Simulation summary

- monoclinic La2IrSi2 [C2/m]: DFT (r2SCAN) absorption cross section per unit volume of a small sphere in water from 400 to 700 nm 16 μm²/μm³, absorption cross section per unit volume of a small sphere in water from 700 to 1350 nm 6.2 μm²/μm³